Computed values

| Formula | Space group | Theory | Volume per atom [Å³/atom] |
|---|---|---|---|
| potassium nickel aluminum oxide KNi₂AlO₆ | P-31m | r2SCAN+U | 13.0 |
| lutetium tin sulfide Lu₂SnS₄ | Fd-3m | r2SCAN+rVV10 | 25.9 |
| H1 Pr1 Se2 | P6₃/m | r2SCAN | 22.4 |
| W₁₄Os₃Ir₁₅ intermetallic | P2₁/m | r2SCAN | 14.8 |